Simulation summary

rSCAN gives PtLaAs (P-6m2, hexagonal) a volume of 22.6 Å³/atom.
PET-OMAD-S (machine-learned potential) gives ordered In<sub>0.5</sub>Al<sub>0.5</sub>Te (I4/mcm, tetragonal) a volume of 28.9 Å³/atom.
DFT (r2SCAN) predicts that BaAlNiGe2 (F222) (remark: doubtful: it relaxed to a cell whose proportions differ from the given one's by over 8%) has a volume of 21.3 Å³/atom.
DFT (r2SCAN) predicts that V<sub>2</sub>H (C222, orthorhombic) has a volume of 9.7 Å³/atom.